First-principles data

## SnGa4Sb2Te (No. 42), +2.4% biaxial strain in the (001) plane
MACE-MPA-0 (machine-learned potential) results
energy relative to the unstrained cell: 5.553 meV/atom
mean in-plane stress, positive in tension: 1.202 GPa

## eta-Sn4Au (No. 68), +1.5% shear strain between [010] and [001]
MACE-MPA-0 (machine-learned potential) results
energy relative to the unstrained cell: -0.088 meV/atom
shear stress: -0.065 GPa

## niobium diphosphide (No. 12), +2% biaxial strain in the (001) plane
N12 results
energy relative to the unstrained cell: 12.18 meV/atom
mean in-plane stress, positive in tension: 6.501 GPa

## silica (No. 141), +1% uniaxial strain along [100], other dimensions held
non-SCC DFTB (tight binding) results
energy relative to the unstrained cell: 0.915 meV/atom
uniaxial stress, positive in tension: 1.541 GPa

## CoPt (P-3m1), +1% biaxial strain in the (0001) plane, other dimensions held
EAM (force field) results
energy relative to the unstrained cell: 4.328 meV/atom
mean in-plane stress, positive in tension: 5.246 GPa

## YbPd2Pt (P4/mmm), +1.6% biaxial strain in the (001) plane, other dimensions held
r2SCAN results
energy relative to the unstrained cell: 8.353 meV/atom
mean in-plane stress, positive in tension: 4.702 GPa

## hexagonal tungsten carbide (No. 187), +1.5% biaxial strain in the (11-20) plane, other dimensions held
PET-MAD-S 1.6 (machine-learned potential) results
energy relative to the unstrained cell: 12.66 meV/atom
mean in-plane stress, positive in tension: 12.64 GPa

## CuRh8 (No. 139), +1.5% shear strain between [001] and [100]
GFN1-xTB (tight binding) results
energy relative to the unstrained cell: 0.500 meV/atom
shear stress: 0.811 GPa

## Zr2HfSe6 (No. 163), +2% biaxial strain in the (0001) plane, other dimensions held
PET-MAD-S 1.6+D3(BJ) (machine-learned potential) results
energy relative to the unstrained cell: 8.409 meV/atom
mean in-plane stress, positive in tension: 2.591 GPa

## PtCo3Fe (No. 11), +1.5% biaxial strain in the (001) plane, other dimensions held
PET-OMat-S (machine-learned potential) results
energy relative to the unstrained cell: 6.358 meV/atom
mean in-plane stress, positive in tension: 5.468 GPa

## niobium diarsenide (No. 12), +1.2% biaxial strain in the (001) plane
PBEsol results
energy relative to the unstrained cell: 4.558 meV/atom
mean in-plane stress, positive in tension: 3.475 GPa

## chalcopyrite CuGaS2 (I-42d), -0.75% uniaxial strain along [100]
PET-OMat-S (machine-learned potential) results
energy relative to the unstrained cell: 0.178 meV/atom
uniaxial stress, positive in tension: -0.415 GPa